Simulation summary

When Au2 Nb3 [I4/mmm] (uniaxial [001] strain of +3%, laterally clamped) is calculated with LAK, the calculated band gap is 0.0 eV.